Computed values

Q: What does DFT (LDA) give for the (001) surface plane of tetragonal IrBa2O4 (I4/mmm) (19.8 Å thick layer)?
A: The electronic density of states near the Fermi level (within about 0.2 eV) is 0.548 states/eV per atom.

Q: What does hybrid DFT (HSE06) give for Hg_Ga (site 2 of 5) in triclinic Ga5Rh3 (P-1) (1-in-20 replacement)?
A: The electronic density of states near the Fermi level (within about 0.4 eV) is 0.185 states/eV per atom.

Q: What does DD-RSH-CAM give for N_P in orthorhombic ordered AlP0.25As0.25Sb0.5 (Pmm2) (1-in-4 replacement)?
A: The calculated largest energy gap near the Fermi level is 0.587 eV and the calculated gap between the highest occupied and lowest unoccupied levels is 0.587 eV.

Q: What does TM give for monoclinic ordered Sc3As2Se0.5S0.5 (C2) (remark: doubtful: it includes the strain energy of another functional's geometry)?
A: The mixing energy relative to Sc3As2Se and Sc3As2S in the C2/c structure is 0.788 meV/atom.

Task: estimate the hybrid DFT (HSE06) result for the (010) surface plane of monoclinic AlGa5P4As2 (Cm) (11.7 Å thick layer).
Answer: mean nearest-neighbor separation 2.362 Å, extent of the slab's atomic coordinates along the surface normal 10.41 Å and shortest interatomic distance d_min 2.324 Å

Q: What does hybrid DFT (HSE06) give for the (10-10) surface of LiInSe2 (R-3m) (9.0 Å film) (remark: doubtful)?
A: The work function is 5.59 eV.

Task: estimate the LAK result for the (11-20) surface of MgBe2P2 (P-3m1) (10.9 Å film).
Answer: EA 3.52 eV

Task: estimate the DFT (r2SCAN) result for monoclinic NdB3O6 (C2/c).
Answer: calculated largest energy gap near the Fermi level 2.390 eV and calculated gap between the highest occupied and lowest unoccupied levels 2.390 eV